Calculated properties

formula & symmetry & system & functional & calculated energy band gap [eV] \\
\hline
RhLiKF$_6$(11-20) surface & P312, no. 149 & 10.5 Å thick film & hybrid DFT (HSE06) & 1.0 \\
LiHTe(110) surface & Pmc2$_1$, no. 26 & 11.2 Å thick film & hybrid DFT (HSE06) & 3.3 \\